First-principles data

- CaSc2TiO6 (space group R3), (11-20) surface, ending in 2 O over O, from the bulk band edges: DFT (r2SCAN) E_vac − E_VBM 6.44 eV
- LaAs2P3 (space group P21/m), interstitial H, in the growth that favours it most: r²SCAN with HSE06 band edges E_form at the VBM (q = +1) 1.61 eV, E_form at the VBM (q = 0) 1.68 eV, E_form at the VBM (q = -1) 1.80 eV
- orthorhombic Ag2 S2 Se1 Sn1 (space group Cmc2_1): r²SCAN+rVV10 E above hull 40 meV/atom, cohesive energy 3.39 eV per atom, mass per unit volume 5.26 g cm⁻³, energy of formation including the spin-orbit interaction -0.280 eV per atom
- monoclinic Cu2 S2 Si1 Te2 Zn1 (space group C2), V_Te defect: r²SCAN with HSE06 band edges E(2+/0) - E_VBM 0.27 eV, E_CBM - E(2+/0) 1.51 eV